crystal & system & method & remark & S 2p XPS chemical shift vs. S on the Si site (q = 0) [eV] \\
\hline
Si & defect pair of substitutional S and substitutional S, charge +2, atom: S with 3 Si at 2.29 Å, part of the defect & HSE06 ΔSCF on r2SCAN geometries & such values missed their lab check, which had only other elements; one k-point can split like atoms by about 0.3 eV; less sure, as charge may have moved towards the hole & 0.67 \\